DFT results

Ti2MoFe in P4/mmm was studied in r2SCAN, where its interband contribution to ε2 at 0.5 eV equals 101, its interband contribution to ε2 at 0.75 eV equals 77, its interband contribution to ε2 at 1 eV equals 54, its interband contribution to ε2 at 1.25 eV equals 35, its interband contribution to ε2 at 1.5 eV equals 28 and its interband contribution to ε2 at 2 eV equals 20.
Within r2SCAN, Co2Pt in I4/mmm is found to have a Drude plasma energy ħΩ_p of 7.07 eV, a r.m.s. Fermi speed of 5.62 ×10⁵ m/s, a ρ0 × λ of 6.77 ×10⁻¹⁶ Ω m², a ħω_p,min of 6.43 eV, an ωp,max of 7.37 eV and a ρλ product along the best axis of 5.83 ×10⁻¹⁶ Ω m².
AgZnAl2 in R3m was studied in r2SCAN, where its mean Bader charge on silver atoms equals -0.47 e, its mean Bader charge on zinc atoms equals -0.22 e and its mean Bader charge on aluminum atoms equals 0.35 e.
CrTiF6 in P-1 was studied in r²SCAN+U, where its per-atom electron population of the occupied Cr(3d) states equals 3.8, its occupied Cr 3d band center relative to the valence band maximum equals -4.17 eV, its per-atom electron population of the occupied Ti(3d) states equals 1.9, its occupied Ti 3d band center relative to the valence band maximum equals -3.68 eV, its per-atom electron population of the occupied F(2p) states equals 5.6 and its occupied F 2p band center relative to the valence band maximum equals -5.88 eV.
Within r2SCAN, Bi2CrO6 in P42/mnm is found to have a Cr quadrupolar coupling constant CQ (absolute value) of 7.17 MHz and a highest nuclear quadrupole resonance frequency of chromium of 3.59 MHz.
Within r2SCAN, YPd6Ga in P4/mmm is found to have an atomic volume of 15.9 Å³/atom.
Ta3SCl7 in Cm was studied in r²SCAN+rVV10, where its principal EFG component Vzz at the S site equals -1.13 ×10²¹ V/m², its sulfur electric field gradient (EFG) asymmetry parameter equals 0.03, its S quadrupolar coupling constant CQ (absolute value) equals 1.89 MHz and its highest nuclear quadrupole resonance frequency of sulfur equals 0.947 MHz.
Within r2SCAN, Sc3Co4As4 in Immm is found to have a shortest Co–As bond length of 2.33 Å and a shortest Sc–As bond length of 2.71 Å.